| crystal | case | functional | remark | result |
|---|---|---|---|---|
| clean Al(100) + 3.1 F/nm² | recoil ejection of AlF from the surface, AlF kicked as a unit along the outward surface normal, shared ligands included, bound by 7 Al-Al and 1 F-Al bonds, Al 3.82 Å below the topmost atom, 1.27 nm² supercell, T = 0 K, one 5.907 eV recoil trajectory | r²SCAN molecular dynamics | - | θ of ejected Al2F4 (from the normal, on clearing the surface) 13 degrees; translational kinetic energy of Al2F4 parallel to the surface at the moment of escape 0.01 eV; rotation-vibration kinetic energy of the Al2F4 fragment as it breaks free of the surface 1.31 eV; slab kinetic energy at the moment of Al2F4 escape 0.38 eV; maximum slab-atom displacement d_max as the Al2F4 clears the surface 0.26 Å |
| rearranged form of amorphous HfO2 with F, then modified (O replaced by 2 F: 3.3 per nm²) | recoil ejection of HfF from the surface, one trajectory at 0 K in a 1.19 nm² cell, HfF recoiling as a unit along the outward normal with 15.31 eV, having 1 Hf-O and 5 Hf-F bonds to the surface and its Hf 2.21 Å under the highest atom | r²SCAN molecular dynamics | may be off, as the trajectory didn't conserve energy well; a learned potential made the glass | θ of ejected HfF5 (from the normal, on clearing the surface) 7 degrees; translational kinetic energy of HfF5 parallel to the surface at the moment of escape 0.09 eV; rotation-vibration kinetic energy of the HfF5 fragment as it breaks free of the surface 0.76 eV; slab kinetic energy at the moment of HfF5 escape 1.48 eV; maximum slab-atom displacement d_max as the HfF5 clears the surface 1.05 Å |